Computed values

Q: What does DFT-r2SCAN give for an O atom (bonded to 1 In and 2 Ga at 1.88 to 2.13 Å) in low-density a-InGaZnO4 model with ρ = 4.75 g·cm⁻³ (undefected host, quenched structure no. 6) (remark: such values missed their lab check; a learned potential made the glass)?
A: The ¹⁷O NMR quadrupolar coupling parameter C_Q is 4.15 MHz and the ηQ is 0.53.